First-principles data

crystal  space group  system  theory  remark  result
alpha-cristobalite SiO₂ (101) surface carrying 4.9 × 10¹⁴ single silanols/cm²  -  band of the antisymmetric deformation of CH3 bonded to N (11 modes per cell) at the reacting site after the step Mg-O-H* + Hf(NMe2)4 → Mg-O-Hf(NMe2)3* + HNMe2 (earlier: MgCp2 binds at O-H and loses Cp as CpH, then H2O replaces the grafted group's Cp with OH, releasing CpH), computational cell 1.6 nm² in area  PBEsol  such values missed their lab check in r2SCAN+rVV10; the product may have lower forms  harmonic wavenumber (intensity-weighted mean) 1416 cm-1
amorphous multicomponent oxide with In, Ga and Zn cations in a mole ratio of 3:2:1  -  O atom (bonded to 3 In and 1 Zn; 3.20 Å from the defect) at an O vacancy holding one H (charge +1; as H on metal; the missing O was bonded to 1 In, 1 Ga and 2 Zn; nearest metals In at 2.0 Å, Zn at 2.1 Å, Zn at 2.3 Å, Ga at 2.5 Å and In at 3.6 Å)  HSE06 on r²SCAN geometries  such values missed their lab check; a learned potential made the glass; includes a lasting rearrangement of the glass; the sign means little, as η is near 1  quadrupole coupling C_Q of ¹⁷O 2.54 MHz
bare (110)-oriented NiAl surface  -  ordered monolayer of the thiol C11H24OS (R-SH → RS* + ½ H2, R = 11-hydroxyundecyl), coverage 3.46 molecules nm⁻², 2 per surface cell  optB88-vdW on rev-vdW-DF2 geometries  not checked against measurements; noisy by about 0.05 eV  work function of the uncoated surface 4.88 eV
reaction NiCp(NO)(g) + 3/2 chd(g) → Ni(s) + 3/2 C6H6(g) + CpH(g) + 1/2 N2(g) + H2O(g)  -  chd: 1,3-cyclohexadiene  ωB97M-V with measured sublimation enthalpies  this method missed its lab check  reaction enthalpy at 298 K -4.36 eV
amorphous multicomponent oxide with In, Ga and Zn cations in a mole ratio of 1:4:1  -  O atom (bonded to 2 In, 1 Ga and 1 Zn; 3.09 Å from the defect) at an O vacancy holding two H (charge 0; as two H on metals; the missing O was bonded to 1 In, 1 Ga and 1 Zn; nearest metals Zn at 2.1 Å, Ga at 2.2 Å, In at 2.6 Å, Ga at 2.8 Å and Zn at 3.1 Å)  r2SCAN  such values missed their lab check; a learned potential made the glass  quadrupole coupling C_Q of ¹⁷O 3.45 MHz; field-gradient asymmetry η 0.29
titanium disilicide (TiSi₂)  Cmcm  Pᵢ migration, minimum-energy state with P replacing and expelling an Si atom, at the highest saddle for diffusion within the (010) plane, 4 Si and 1 Ti around P, displaced host Si  r2SCAN  -  Bader charge of P -1.64 e; Bader volume of P 17.7 Å³
the gas-phase dissociative ionization e⁻ + Co(MeCp)H → CoH + MeCp⁺ + 2 e⁻  -  -  CCSD(T)//ωB97X-D3(BJ)  not checked against measurements; spin-contaminated; a ground state's spin is unsure  thermochemical threshold energy at 0 K 11.70 eV
a-Al₂O₃/a-InGaZn₄O₇ stack  -  Ga atom (bonded to 4 O at 1.83 to 1.90 Å; 3.0 Å from the defect's centre; 3.5 Å into the amorphous InGaZn4O7 from the interface) at an O vacancy (charge +2; 1.0 Å into the amorphous InGaZn4O7 from the interface) in a stack  HSE06  one small model of the interface; includes a wider rearrangement of the stack  intrinsic-atomic-orbital (IAO) charge of Ga (ground state) 0.97 e
Al vacancy near the heterointerface of Al₀.₂₅Ga₀.₇₅N grown pseudomorphically on GaN(0001)  -  Al₀.₂₅Ga₀.₇₅N side of interface 2, which is the N-polar (0001̄) face of GaN, 6.1 Å in, 4 N nearest neighbours  HISS  one site in one model; a broken-symmetry spin state; the same calculation in HSE06 missed its lab check  effective correlation energy U (charge 0) 0.24 eV
Si₃N₄/Al₀.₂₅Ga₀.₇₅N (polar faces)  -  Al atom (bonded to 3 N at 1.89 to 1.95 Å; 1.8 Å from the defect's centre; 5.8 Å into the Al0.25Ga0.75N from the interface at the metal face (0001) of Al0.25Ga0.75N) at an N vacancy (charge 0; spin moment 1 μB; 5.8 Å into the Al0.25Ga0.75N from the interface at the N face (000-1) of Al0.25Ga0.75N) in a stack  HSE06 ΔSCF  atoms' shifts narrowly missed their lab check; one small model of the interface; the mean of any spin-split line; the frozen core made Al's shifts 12% off in test molecules  core-level Al 2p binding-energy shift (relative to the same atom without the defect) -0.02 eV
Ti(CH₃)Cl₃ + SiHCl₃ → Ti(SiCl₃)Cl₃ + CH₄ (silylation, gas phase)  -  -  transition-state theory with Eckart tunneling on CCSD(T)//ωB97X-D3(BJ)  not checked against measurements; its basis overbinds saddles with such heavy atoms, so the barrier is probably too low  log10 of the rate constant in cm³ molecule⁻¹ s⁻¹ (100 °C, high-pressure limit) -32.0; log10 of the rate constant in cm³ molecule⁻¹ s⁻¹ (200 °C, high-pressure limit) -28.5; log10 of the rate constant in cm³ molecule⁻¹ s⁻¹ (300 °C, high-pressure limit) -26.3; log10 of the rate constant in cm³ molecule⁻¹ s⁻¹ (400 °C, high-pressure limit) -24.7
the reaction TiI4(g) + 7/3 SiH3CH3(g) → TiSi(s) + 4/3 SiI3CH3(g) + 3 H2(g) + CH4(g)  -  -  CCSD(T) with measured sublimation enthalpies and rev-vdW-DF2's formation energy of the solid  -  reaction enthalpy at 298 K -0.88 eV
the reaction Si(CH3)3* → Si(CH3)2* + CH3* on Co(0001)  -  -  optB88-vdW//rev-vdW-DF2  not checked against measurements  reaction energy (each species adsorbed separately) -0.03 eV
non-crystalline In₂O₃  -  O atom (bonded to 4 In; 2.80 Å from the defect) at an O vacancy with one H 2.1 Å away (charge -1; as H on metal; the missing O was bonded to 3 In; the metals nearest to the vacant site are In at 1.6 Å, In at 1.8 Å, In at 2.1 Å, In at 3.6 Å and In at 3.8 Å)  r2SCAN  not checked against measurements; a learned potential made the glass; it may ionize in a larger cell; metals trap two of the electrons, and in HSE06 such forms are almost never as stable as charge +1; without the cell's charged background, about 0.2 eV higher per unit of positive charge; with the core hole its sign may differ  initial-state O 1s binding-energy shift (relative to its element's mean in the defect-free film) 0.11 eV; initial-state O 1s binding-energy shift (relative to the same atom without the defect) -0.22 eV
reaction Zr(CH3)2(Cp)* → Zr(CH3)(Cp)* + CH3* on Si-terminated ZrSi2(021) (axes c < a < b)  -  -  r²SCAN+rVV10//rev-vdW-DF2  this method puts whole depositions too far uphill  reaction energy (each species adsorbed separately) -1.18 eV
alpha-aluminum(III) oxide  R3̄c  (V_O–V_O) defect complex, overall spin moment 1 μB when the defect charge is +1, 0 μB when it is 0  DD-r²SCAN  such values missed their lab check  emission width at 0 K (electron capture at charge +1) 0.68 eV; emission width at 0 K (hole capture at charge 0) 0.70 eV
outward migration of oxygen at Ru(101̄1)  -  adsorbed oxygen at 15.1 atoms per nm² (10 per cell), only the most loosely bound atom below the surface, moving from its most favorable site between 2.15 and 4.3 Å deep to the most favorable one at most 2.15 Å deep  RPBE + harmonic transition-state theory on rescaled rev-vdW-DF2 geometries and vibrations  not checked against measurements  log10 of the rate constant in s⁻¹ (200 °C) 2.4; log10 of the rate constant in s⁻¹ (300 °C) 4.3; log10 of the rate constant in s⁻¹ (400 °C) 5.6
a single Zr adatom at a B step (with a triangular microfacet) of Pd(111)  -  -  transition-state theory on r²SCAN+rVV10 with PBEsol's prefactor  this method missed its lab check on barriers; the adatom is metastable, as it's lower once it enters or rearranges the surface; the program warned about an electronic state; the slab's magnetism may be an artefact; only a scale, as the barrier is under 3 kT  rate per path of hopping on the terrace (100 °C) 1.8e+11 s⁻¹; rate per path of hopping on the terrace (250 °C) 4e+11 s⁻¹; rate per path of hopping on the terrace (400 °C) 6.2e+11 s⁻¹
transition state for the gas-phase protolysis reaction PtF₆ + CH₃OH → Pt(CH₃O)F₅ + HF  -  on the triplet potential energy surface, elementary step 1 of 2  ωB97X-D3(BJ)  -  magnitude of the imaginary frequency 24 cm-1; total Hirshfeld charge on the first reactant's atoms -0.23 e; net spin population on the first reactant's atoms 1.00
low-density amorphous InGaZnO₄ (4.75 g/cm³)  -  O atom (neighbours Ga at 1.82 Å (which has 4 O), Zn at 1.88 Å (3 O), In at 2.54 Å (4 O); 3.37 Å from the defect) at an O vacancy (charge 0; the missing O was bonded to 2 In and 1 Ga; nearest metals In at 1.5 Å, Ga at 1.9 Å, Zn at 3.0 Å, In at 3.1 Å and Ga at 3.4 Å), broadening = 1 eV, energy calibrated to expt. ZnO peak  r²SCAN with half a core hole  such values missed their lab check; a learned potential made the glass; includes a lasting rearrangement of the glass  onset of the O K-edge absorption (where the cross-section reaches 0.25 Mb) 531.25 eV; centroid of the O K-edge absorption (over 528 to 548 eV) 538.64 eV; peak energy of the O K-edge absorption (1st of 3 peaks) 534.2 eV; peak energy of the O K-edge absorption (2nd of 3 peaks) 539.0 eV; peak energy of the O K-edge absorption (3rd of 3 peaks) 541.8 eV
unmodified β-Ga₂O₃(010) surface  -  ligand transfer O* + Hacac → O-H* + acac*, which hands acac to a top Ga atom (originally bonded to 3 O), periodic surface cell, 1.37 nm² in area  rev-vdW-DF2//r²SCAN+rVV10  not checked against measurements; the surface is metastable, as it has a lower form  reaction energy (from the separated reactants to the product, in the surface's lowest form found) -3.28 eV
α-quartz germanium(IV) oxide  P3₁21  (Hf_Ge–Hf_Ge) defect complex, charge +1, spin 1/2, about C1 symmetry, nucleus: Hf with 5 O at 1.92 to 2.28 Å, part of the defect, 2.13 Å from the atom with the most spin  PBEsol on HSE06 geometries  a lower, rearranged state exists; the isotropic part lacks core polarization  isotropic ¹⁷⁷Hf hyperfine coupling a -28.8 MHz; axial ¹⁷⁷Hf hyperfine coupling b (A∥ = a + 2b) -0.26 MHz
β-Si₃N₄(0001) with NH₂ at 6.0 × 10¹⁴ cm⁻² and NH at 6.0 × 10¹⁴ cm⁻²  -  reaction N-H* + N-AlMe(OiPr)* → (N)2Al(OiPr)* + CH4 (later ligand exchange; following N-H* + AlMe2(OiPr) → N-AlMe(OiPr)* + CH4; the grafted Al is bonded to one N and two NH2 of the surface), simulation box cross-sectional area: 1.50 nm2  transition-state theory on HSE06-D3(BJ)//r²SCAN+rVV10 with a ωB97M-V cluster correction  r2SCAN+rVV10 missed its lab check on barriers; a higher saddle may lie on the way; other bonds change too  log10 of the rate constant of crossing the barrier in s⁻¹ (100 °C) -1.6; log10 of the rate constant of crossing the barrier in s⁻¹ (200 °C) 1.6; log10 of the rate constant of crossing the barrier in s⁻¹ (300 °C) 3.6; log10 of the rate constant of crossing the barrier in s⁻¹ (400 °C) 5.1
Si(100)-(2×1) with mixed OH/H termination, one OH and one H on every dimer, all OH on a common side of the row  -  etch step (*Si)2(*SiH)Si(OH) + HF(g) + HF(g) → (*Si)2(*SiH)SiF + HF(g) + H2O(g) (HF replacing OH, with a second HF as the proton's relay), periodic surface cell, 1.18 nm² in area  HSE06-D3(BJ)//r²SCAN+rVV10  not checked against measurements; the surface is metastable, as it has a lower form  co-adsorption energy of both molecules before reaction (negative if bound) -1.37 eV